Formula	Symmetry	Functional	Result
HLa2N	R-3m, #166	r2SCAN	cell volume per atom 18 Å³/atom
ZnV2O6	C2	r2SCAN+rVV10	total magnetic moment per atom 0.0 μ_B/atom